Calculated properties

Q: What does hybrid DFT (HSE06) give for YWN3 (P21/m)?
A: The calculated VBM–CBM gap is 2.3 eV.

Q: What does hybrid DFT (HSE06) give for orthorhombic Sc₅Cr (Cmmm) (remark: not the ground state)?
A: The calculated VBM–CBM gap is 0.0 eV.

Q: What does DD-r²SCANH give for thortveitite (Sc₂Si₂O₇) ((001)-plane biaxial strain: -2.4%)?
A: The calculated VBM–CBM gap is 8.1 eV.

Task: estimate the HSE12 result for rhombohedral ordered Hg₀.₇₅Cd₀.₂₅Se₀.₅Te₀.₅ (R3m) (in the Hg₃ZnSe₂Te₂ lattice).
Answer: calculated VBM–CBM gap 0.2 eV

Q: What does B3PW91 give for rhombohedral ordered Sc₀.₅Ga₀.₅N (R3m)?
A: The calculated VBM–CBM gap is 3.7 eV.

Task: estimate the r²SCAN+D3(BJ) result for hexagonal HgP₂ (P6₃/mmc) (under 4 GPa).
Answer: calculated VBM–CBM gap 0.0 eV

Q: What does PBE0 give for monoclinic ordered PbCdS₁.₅Te₀.₅ (Cm) (uniaxial strain ∥ [010]: +1.6%, transverse dimensions constant) (remark: doubtful: the step to a band edge, which was taken from another method's bands, may not hold here)?
A: The calculated VBM–CBM gap is 2.1 eV.

Task: estimate the PBEsol+DMFT result for tetragonal Sc₃PdAg₂ (P4/mmm).
Answer: calculated VBM–CBM gap 0.0 eV

Task: estimate the DFT-PBEsol result for monoclinic RuAsTe (P2₁/c).
Answer: calculated VBM–CBM gap 0.3 eV

Task: estimate the HSEsol result for Pt3TeS3Se2 (P3m1).
Answer: calculated VBM–CBM gap 0.0 eV

Q: What does DFT-PBEsol give for MgZnGeO4 (Cmc21)?
A: The calculated VBM–CBM gap is 2.1 eV.

Q: What does r²SCAN+rVV10 give for triclinic NbWRuNi (P1̄)?
A: The calculated VBM–CBM gap is 0.0 eV.

Task: estimate the rVV10 result for orthorhombic Sn₃CuO₄ (Amm2).
Answer: calculated VBM–CBM gap 0.0 eV

Task: estimate the rev-vdW-DF2 result for tetragonal LaCr₂Ge₂C (P4/mmm).
Answer: calculated VBM–CBM gap 0.0 eV

Q: What does LAK give for trigonal ordered TlGaS₁.₅Te₀.₅ (P3m1)?
A: The calculated VBM–CBM gap is 0.5 eV.

Q: What does HISS give for In2ZnHfN4 (Pm)?
A: The calculated VBM–CBM gap is 2.4 eV.